LAK on r2SCAN geometries predicts that an In atom (bonded to 5 O; 3.65 Å from the defect) at interstitial H (charge +1; as a hydroxyl; nearest metals In at 2.6 Å, Ga at 2.7 Å, Zn at 2.7 Å, Zn at 2.8 Å and Ga at 3.0 Å) in amorphous InGaZnO4 (remark: such values missed their lab check, which had only other elements; a learned potential made the glass; the sign means little, as η is near 1) has a quadrupole coupling C_Q of ¹¹⁵In of -142 MHz. r2SCAN-D4//ωB97X-D3(BJ) predicts that gaseous RhCp(CO)(NCMe) (name: (acetonitrile)(carbonyl)(cyclopentadienyl)rhodium) (remark: not checked against measurements) has a vertical ionization energy of 6.28 eV, an adiabatic ionization energy of 6.15 eV, an adiabatic electron affinity (the anion is rearranged) of 0.86 eV and an anion vertical detachment energy (the anion is rearranged) of 2.02 eV. HSE06 on r2SCAN geometries gives an O atom (bonded to 2 Ga and 1 Zn at 1.82 to 1.99 Å) in amorphous In-Ga-Zn-O (In:Ga:Zn = 2:2:1) (defect-free, quenched sample 7) (remark: such values missed their lab check; a learned potential made the glass) a quadrupole coupling C_Q of ¹⁷O of 5.28 MHz. B2GP-PLYP-D3(BJ)//ωB97X-D3(BJ) predicts that gaseous Co(tBu-dad) (name: (1,4-di-tert-butyl-1,4-diazabutadiene)cobalt) (remark: not checked against measurements; a ground state's spin is unsure) has an adiabatic ionization energy of 5.19 eV, an adiabatic electron affinity of 0.63 eV and an anion vertical detachment energy of 0.77 eV. r2SCAN meta-GGA gives ordered Sc-for-Al substitution (1 per 2 Al sites) in aluminum nitride (AlN) in P63mc, #186 (wurtzite structure, neutral AlScN2 cell of symmetry P3m1, Sc fills whole (0001) planes, in shear on (10-10) along [-12-10], other stresses relaxed) (remark: on a k-mesh that may miss the band edges) a computed band gap (from the highest filled to the lowest empty level, so zero if the guest adds carriers, at 16.5% shear strain) of 3.45 eV, a computed band gap (from the highest filled to the lowest empty level, so zero if the guest adds carriers, at 17.5% shear strain) of 3.39 eV, a computed band gap (from the highest filled to the lowest empty level, so zero if the guest adds carriers, at 19.2% shear strain) of 3.29 eV and a computed band gap (from the highest filled to the lowest empty level, so zero if the guest adds carriers, at 21% shear strain) of 3.17 eV. PBEsol ΔSCF on r2SCAN+rVV10 geometries gives a C atom (in C6H16MoN3; bonded to 3 H and C; one of 3 alike) of the adsorbed product of the step O-Mo(NtBu)2(NMe2)* → O-Mo(NtBu)(NMe2)(NH)* + Me2C=CH2 (earlier: Mo(NtBu)2(NMe2)2 binds at O-H and loses NMe2 as HNMe2) on silanol-terminated SiO2 (α-cristobalite, (101) face) with 4.9 single ≡Si–OH sites per nm² (coverage 0.61 per nm²) (remark: its lab check passed, but had no case like this; the product may have lower forms) a core-level C 1s binding energy (from the vacuum level of the adsorbate-free surface, calibrated to one measured line) of 290.32 eV. HSE06 hybrid DFT predicts that substitutional fluorine on the oxygen site in zirconia (ZrO2) in Pca21, #29 (on the 4a site with 3 Zr + 1 O neighbours at a mean 2.23 Å) (remark: this method missed its lab check on levels) has a zero phonon line (hole capture at charge 0) of 5.14 eV, a relaxation energy (hole capture at charge 0) of 0.99 eV, a mean phonon energy (hole capture at charge 0) of 65 meV, a lower bound on the Huang Rhys factor (hole capture at charge 0) of 15.2, a classical barrier to nonradiative capture (hole capture at charge 0) of 4.37 eV and an emission peak if radiative (hole capture at charge 0) of 4.15 eV. r2SCAN meta-GGA gives polar orthorhombic (Pca21) Hf0.5Zr0.5O2 with Gd on 6.25% of the cation sites and compensating vacancies on 1.56% of the O sites ((111) film at -1% biaxial strain, one quasi-random Hf15Zr15Gd2O63 cell) (remark: not checked against measurements) a lattice constant a of 5.255 Å, a lattice constant b of 5.056 Å and a lattice constant c of 5.102 Å. PBE0-D3(BJ)//ωB97X-D3(BJ) predicts that the gas-phase dissociative electron attachment e⁻ + RuMe3 → RuMe2⁻ + CH3 (remark: not checked against measurements; a ground state's spin is unsure) has a thermochemical threshold energy at 0 K of 1.60 eV. binary-encounter-Bethe (BEB) theory on Hartree-Fock orbitals with an ωB97M-V threshold gives gaseous ZnEt(OH) (name: ethyl(hydroxo)zinc) (remark: not checked against measurements) a total electron-impact ionization cross section at 12 eV of 0.262 Å², a total electron-impact ionization cross section at 15 eV of 1.10 Å², a total electron-impact ionization cross section at 20 eV of 3.13 Å², a total electron-impact ionization cross section at 30 eV of 6.21 Å², a total electron-impact ionization cross section at 50 eV of 9.03 Å² and a total electron-impact ionization cross section at 70 eV of 9.84 Å². r2SCAN with spin–orbit coupling + Boltzmann transport with a constant mean free path gives LuNi2Ge2 in I4/mmm, #139 (r2SCAN structure) (remark: the same calculation in r2SCAN missed its lab check; the mean Hall coefficient's sign depends on the scattering that is assumed) an ordinary weak-field Hall coefficient at 295 K (negative if electron-like) (field along a) of 0.542 ×10⁻¹⁰ m³/C, an ordinary weak-field Hall coefficient at 295 K (negative if electron-like) (field along c) of -1.02 ×10⁻¹⁰ m³/C and an ordinary weak-field Hall coefficient at 295 K (negative if electron-like) (averaged over directions) of 0.022 ×10⁻¹⁰ m³/C. B3LYP-D4/C-PCM with no outer waters predicts that [Pd(NO3)(OH)(H2O)2] dissolved in water (square planar, singlet, ligand bound by 1 O; ligand, in any protonation state: nitrate) has a O-H bond length of the most positive H of 0.974 Å, a zero-point energy of 210.2 kJ/mol and a coordination number of Pd of 4. r2SCAN meta-GGA predicts that W on Zr's site in HfZrO4 in Cmmm (remark: the spin is unsure) has a unpaired electrons (charge +2) of 0.0, a unpaired electrons (charge +1) of 1, a unpaired electrons (charge 0) of 2, a unpaired electrons (charge -1) of 3, a local moment on the W atom (charge +1, in its PAW sphere) of 0.85 μB and a local moment on the W atom (charge 0, in its PAW sphere) of 1.67 μB. r2SCAN meta-GGA predicts that B (interstitial) at the (110) NiAl // (0001) Ru coincidence interface (one solute atom per 0.93 nm², matched at 8:15 surface cells, rotated by 30°, Ru strained by -0.2% and -2.2%) (remark: this method missed its lab check; an idealized interface, with no sites tried inside the Ru; the conductor would break within itself first) has a Rice-Wang change in the work of separation per solute atom (negative if embrittling) (solute on the NiAl fracture surface) of 0.81 eV and a change in the work of separation per area (solute on the NiAl fracture surface) of 0.14 J/m². HSE06 on r2SCAN geometries gives an In atom (with a share of the trapped electrons; neighbours O at 2.06, 2.07, 2.18 and 2.18 Å; nearest metal In at 2.72 Å; 2.48 Å from the defect) at interstitial H (charge -1; as a hydroxyl; nearest metals Ga at 2.3 Å, In at 2.5 Å, In at 2.5 Å, In at 2.8 Å and Ga at 2.9 Å) in amorphous In-Ga-Zn-O (In:Ga:Zn = 3:1:1) (remark: such values missed their lab check, which had only other elements; a learned potential made the glass; it may ionize in a larger cell; metals trap two of the electrons, and in HSE06 such forms are almost never as stable as charge +1; includes a lasting rearrangement of the glass) a quadrupole coupling C_Q of ¹¹⁵In of -214 MHz and a field-gradient asymmetry η of 0.80. scalar-relativistic r2SCAN gives a free pair of neutral carbon and sodium atoms (lowest electronic state found) an energy of the next electron configuration found above the lowest (0.25 Å apart) of 0.51 eV, an energy of the next electron configuration found above the lowest (0.7 Å apart) of 0.58 eV, an energy of the next electron configuration found above the lowest (0.8 Å apart) of 0.10 eV, an energy of the next electron configuration found above the lowest (0.9 Å apart) of 0.58 eV, an energy of the next electron configuration found above the lowest (1 Å apart) of 0.86 eV and an energy of the next electron configuration found above the lowest (1.1 Å apart) of 0.96 eV. RPBE//r2SCAN+rVV10 gives the etch step (*N)2(*NH)SnF + H2O(g) → (*N)2SnF(OH)···*NH2 (H2O adding across the Sn-N back bond (to *NH); Sn in place of the reacting Si atom) on (0001) surface of β-Si3N4 terminated by NH2 (6.0 nm⁻²) and NH (6.0 nm⁻²) (1.50 nm² cell) (remark: not checked against measurements) an adsorption energy before reaction (negative if bound) of 0.22 eV and a reaction energy (from the separated reactants to the product) of -0.18 eV. r2SCAN meta-GGA predicts that aluminum substituted for silicon at the (114)[1-10] symmetrical tilt grain boundary in C11b-structured WSi2 (one solute atom per 0.82 nm²) (remark: not checked against measurements) has a Rice-Wang change in the work of separation per solute atom (negative if embrittling) (solute at its most stable site on either fracture surface) of 0.15 eV, a change in the work of separation per area (solute at its most stable site on either fracture surface) of 0.03 J/m² and a free-surface segregation energy from a substitutional site in bulk WSi2 (negative if bound) (solute at its most stable site on either fracture surface) of 0.13 eV. r2SCAN with semicore states predicts that an O atom (bonded to 3 In at 2.02 to 2.16 Å) in amorphous In-Ga-Zn oxide (In:Ga:Zn = 2:1:1) (defect-free, quenched sample 7) (remark: such values missed their lab check; a learned potential made the glass; the sign means little, as η is near 1) has a quadrupole coupling C_Q of ¹⁷O of -4.33 MHz. LAK on r2SCAN geometries gives an O atom (neighbours Ga at 1.80 Å (which has 4 O), Ga at 2.06 Å (6 O), In at 2.11 Å (5 O); 3.51 Å from the defect) at an O vacancy (charge 0; the missing O was bonded to 1 In, 1 Ga and 2 Zn; nearest metals Zn at 1.6 Å, Zn at 1.7 Å, In at 2.1 Å, Ga at 2.9 Å and Ga at 3.7 Å) in amorphous In-Ga-Zn-O (In:Ga:Zn = 1:1:2) (remark: such values missed their lab check; a learned potential made the glass; includes a lasting rearrangement of the glass) a quadrupole coupling C_Q of ¹⁷O of 3.79 MHz and a field-gradient asymmetry η of 0.84. DFT-LDA predicts that Y/Al co-doped CaTiO3 perovskite (3 Y replacing Ca and 3 Al replacing Ti per 8 f.u.) (one quasi-random cell, stress-free, space group P1, pseudocubic axes a ≤ b ≤ c) (remark: the same calculation in PBEsol on the r2SCAN+rVV10 structure missed its lab check) has an optical permittivity along a of 5.31, an optical permittivity along b of 5.38 and an optical permittivity along c of 5.26. ωB97M-V//ωB97X-D3(BJ) gives the gas-phase dissociative electron attachment e⁻ + GeH2MeCl → GeH2Cl⁻ + CH3 (remark: not checked against measurements) a thermochemical threshold energy at 0 K of 1.03 eV. harmonic transition-state theory on rev-vdW-DF2 gives the reaction Mo(CH2CHCH2)Cp(CO)2* → Mo(cyclo[CCHCHCHCH])(CH2CHCH2)(CO)2* + H* on Mo(110) (remark: this method missed its lab check on barriers; it probably has a faster way to split) a log10 of the forward rate constant in s⁻¹ (200 °C) of 4.2, a log10 of the forward rate constant in s⁻¹ (300 °C) of 5.7, a log10 of the forward rate constant in s⁻¹ (400 °C) of 6.8, a log10 of the backward rate constant in s⁻¹ (300 °C, per site at unit coverages) of -2.2 and a log10 of the reaction probability per collision from the gas (300 °C) of 0.0. ωB97X-D3(BJ) gives an intermediate in the gas-phase formation of AlHCl2 and BH2Cl from AlCl3 and BH3 via ligand exchange (singlet, with both the old and the new bonds) a Al-Cl distance (bond that the reaction breaks) of 2.18 Å, a Al-Cl Mayer bond order (bond that the reaction breaks) of 0.81, a B-H distance (bond that the reaction breaks) of 1.28 Å, a B-H Mayer bond order (bond that the reaction breaks) of 0.55, a Al-H distance (bond that the reaction forms) of 1.73 Å and a Al-H Mayer bond order (bond that the reaction forms) of 0.41. HISS predicts that oxygen-vacancy–nitrogen complex near the interface of an amorphous HfO2 film on amorphous InGa3Zn2O8 (5.8 Å into the amorphous HfO2 from interface 1) (remark: one site in one model; a lower structure may be missing; not checked against measurements) has a binding energy (positive if bound) relative to a free N atom (Fermi level at the CBM of amorphous InGa3Zn2O8) of 3.50 eV. r2SCAN on r2SCAN+rVV10 geometries predicts that a surface Ru atom (bonded to 6 Al and 4 Ru, and to F of the adsorbate; level with the adsorbate-free surface's top heavy atom) beside intact adsorbed WF6 on RuAl(110) (clean surface) (coverage 1.00 per nm²) (remark: partly dissociated, with a bond stretched by over 18%; at best metastable, as a reacted form is lower) has a Bader charge of Ru (ground state) of -1.57 e and a Bader charge of Ru (with the core hole, counting its charge) of -1.42 e. a collision-limit estimate on r2SCAN-D4//PBE0-D3(BJ) gives the gas-phase reaction Ga(dmp)3 → Ga(dmp)2 + dmp (dmp: 3-dimethylaminopropyl) (remark: not checked against measurements) a log10 of an upper bound on the high-pressure rate constant in s⁻¹ (200 °C) of -9.0, a log10 of an upper bound on the high-pressure rate constant in s⁻¹ (300 °C) of -3.5 and a log10 of an upper bound on the high-pressure rate constant in s⁻¹ (400 °C) of 0.3. HSE06 hybrid DFT predicts that the aluminum vacancy in aluminum arsenide (AlAs) (in its lowest form at each charge) (remark: the spin is unsure; not checked against measurements) has a change in formation energy at a hydrostatic volume change of -1.5% (charge -1, Fermi level at the valence band top) of -64 meV, a change in formation energy at a hydrostatic volume change of +1.5% (charge -1, Fermi level at the valence band top) of 40 meV, a change in formation energy at +2% biaxial strain in the (001) plane in the most favourable orientation (charge -1, Fermi level at the valence band top) of -153 meV, a change in formation energy at -1% strain under uniaxial stress along [110] in the most favourable orientation (charge -1, Fermi level at the valence band top) of -94 meV and a change in formation energy at +1% strain under uniaxial stress along [110] in the most favourable orientation (charge -1, Fermi level at the valence band top) of -55 meV. r2SCAN+rVV10 gives pseudomorphic W/Ag(100) (1 monolayer) a work function of 5.42 eV, a shortest distance from the first layer to substrate Ag of 2.85 Å, a Bader charge per atom of the first layer of 0.20 e, a magnitude of the top layer's Hirshfeld spin moment per atom of 0.00 μB and a top layer's d-band centre relative to the Fermi level of 0.06 eV. RPBE gives the Al adatom on the Al/Ru-terminated (112) surface of Os2Al3-type Ru2Al3 (ideal cut, lowest-energy termination) (remark: the same calculation in r2SCAN missed its lab check on pure metals' adatoms; a lower path may exist; this ideal face wouldn't be stable in equilibrium; uses lower magnetic states in which it wasn't relaxed) a migration barrier (across [-110]) of 1.48 eV. r2SCAN+rVV10 predicts that an unsupported (0001) nanosheet of 4 cation layers taken from the wurtzite polymorph of ZnO (P6_3mc) (2×2 cell, with 2 × (F⁻ added on the positive face and H⁺ added on the negative face) per 36 Å² cell) (remark: not checked against measurements; sensitive to the arrangement of H; the k-mesh can miss a band edge) has an electron affinity (from the bulk band edge, polarization's positive face) of 5.64 eV and an electron affinity (from the bulk band edge, polarization's negative face) of 3.77 eV. rev-vdW-DF2 predicts that the SiH3SiH2SiH2 adsorbate on a tetragonal MoSi2(112) slab with Si termination and a pre-existing Si adlayer of 16.9 atoms/nm² (1.24 nm² cell) (remark: the surface itself rearranges; the layer rearranges into a lower form than its reference; the layer has a lower arrangement that the search missed) has a shortest bond from adsorbate Si to surface Si of 2.36 Å, a longest Si-H bond length within the adsorbate of 1.50 Å and a longest Si-Si bond length within the adsorbate of 2.36 Å.